{"formula": "Ba16Te7SeO40", "sg": "P-1", "xc": "r²SCANh", "magnetic moment [μ_B/atom]": 0.0}
{"formula": "Ni2CrO5B", "sg": "Pbam", "xc": "r²SCAN+U", "magnetic moment [μ_B/atom]": 0.0}
{"formula": "Rh3Zr2Ca", "sg": "P4/mmm", "xc": "DFT (r2SCAN)", "magnetic moment [μ_B/atom]": 0.0}
{"formula": "CrVGeC", "sg": "P-3m1", "xc": "DFT (r2SCAN)", "magnetic moment [μ_B/atom]": 0.0}
{"formula": "IrNiSi", "sg": "Pnma", "xc": "DFT (r2SCAN)", "magnetic moment [μ_B/atom]": 0.0}
{"formula": "AlAu4", "sg": "P213", "xc": "DFT (r2SCAN)", "magnetic moment [μ_B/atom]": 0.0}
{"formula": "In3IrSc4", "sg": "P4/mmm", "xc": "r²SCAN+rVV10", "remark": "the magnetic order is undecided", "magnetic moment [μ_B/atom]": 0.1}
{"formula": "NaCuTe", "sg": "P63/mmc", "xc": "r²SCAN+rVV10", "magnetic moment [μ_B/atom]": 0.0}
{"formula": "Mg3Se2S", "sg": "P-3m1", "xc": "r²SCAN+rVV10", "magnetic moment [μ_B/atom]": 0.0}
{"formula": "CrV5", "sg": "Cmmm", "xc": "DFT (r2SCAN)", "magnetic moment [μ_B/atom]": 0.2}
{"formula": "barium cobalt orthosilicate", "sg": "P63", "xc": "r²SCAN+U", "remark": "the magnetic order is undecided", "magnetic moment [μ_B/atom]": 0.0}
{"formula": "Ag40GeSi7O32", "sg": "Cm", "xc": "r²SCANh", "magnetic moment [μ_B/atom]": 0.0}